Q: What does PET-MAD-S 1.6 (machine-learned potential) give for CdAsP (C2) (remark: doubtful: it relaxed to a cell whose proportions differ from the given one's by over 8%)?
A: The lowest Γ-point phonon frequency excluding acoustic modes (imaginary reported as negative) is 35.83 cm-1.

Q: What does MACE-MPA-0+D3(BJ) (machine-learned potential) give for HgV2O6 (Amm2)?
A: The lowest Γ-point phonon frequency excluding acoustic modes (imaginary reported as negative) is 35.78 cm-1.

Q: What does DFT (PBEsol) give for Ba4Ru2SO7 (C2/m)?
A: The lowest Γ-point phonon frequency excluding acoustic modes (imaginary reported as negative) is -70.40 cm-1.

Task: estimate the EAM (force field) result for CoPd4Ni2Au (P4mm).
Answer: lowest Γ-point phonon frequency excluding acoustic modes (imaginary reported as negative) 52.27 cm-1

Q: What does MACE-MPA-0 (machine-learned potential) give for NbCo3Ge2 (P6_3/mmc)?
A: The lowest Γ-point phonon frequency excluding acoustic modes (imaginary reported as negative) is 73.16 cm-1.

Task: estimate the SevenNet-l3i5 (machine-learned potential) result for YAlCO (R-3m).
Answer: lowest Γ-point phonon frequency excluding acoustic modes (imaginary reported as negative) 98.74 cm-1

Q: What does PET-MAD-S 1.6 (machine-learned potential) give for Ge2Sn7C3 (Cm)?
A: The lowest Γ-point phonon frequency excluding acoustic modes (imaginary reported as negative) is 43.64 cm-1.

Task: estimate the rVV10 result for SnReS4 (P3m1).
Answer: lowest Γ-point phonon frequency excluding acoustic modes (imaginary reported as negative) 25.85 cm-1

Task: estimate the MACE-MPA-0 (machine-learned potential) result for Ag2CoSiTe4 (I-42m).
Answer: lowest Γ-point phonon frequency excluding acoustic modes (imaginary reported as negative) 47.51 cm-1

Task: estimate the hybrid DFT (HSE06) result for Nb2PtAl3 (R-3m).
Answer: lowest Γ-point phonon frequency excluding acoustic modes (imaginary reported as negative) 97.85 cm-1

Q: What does PET-OMat-S (machine-learned potential) give for AlB2-type WB2 (P6/mmm)?
A: The lowest Γ-point phonon frequency excluding acoustic modes (imaginary reported as negative) is 224.6 cm-1.

When Sc2O3 (Ia-3) is measured, the electronic permittivity is 4 (square of refractive index). When Sc2O3 (phase not stated) is measured, the refractive index is 1.994 (at 589 nm, only one index listed).
Q: What does DFT (PBEsol) give for Sc2O3 (P-3m1)?
A: The lowest Γ-point phonon frequency excluding acoustic modes (imaginary reported as negative) is 186.9 cm-1, the average ε∞ is 5.195, the polarization-averaged long-wavelength refractive index is 2.279 and the extraordinary minus ordinary refractive index is -0.107.